{"formula": "rhombohedral MoS₂", "case": "boron at the molybdenum position", "xc": "hybrid DFT (HSE06)", "distance from the B atom to its nearest neighbour, S (charge 0) [Å]": 1.90, "displacement of the B atom from the lattice site (charge 0) [Å]": 0.97, "distance from the B atom to its nearest neighbour, S (charge -1) [Å]": 1.90, "displacement of the B atom from the lattice site (charge -1) [Å]": 0.93, "distance from the B atom to its nearest neighbour, S (charge -2) [Å]": 1.89, "displacement of the B atom from the lattice site (charge -2) [Å]": 0.87}
{"formula": "1T-HfS₂", "case": "boron at an interstitial site", "xc": "r²SCAN+rVV10", "remark": "the guest may have taken a host atom's site", "distance from the B atom to its nearest neighbour, S (charge +3) [Å]": 1.84}
{"formula": "zincblende CdS", "case": "boron at the sulfur position", "xc": "DFT (r2SCAN)", "distance from the B atom to its nearest neighbour, S (charge +3) [Å]": 1.83, "displacement of the B atom from the lattice site (charge +3) [Å]": 3.06, "distance from the B atom to its nearest neighbour, S (charge +1) [Å]": 1.83, "displacement of the B atom from the lattice site (charge +1) [Å]": 2.91}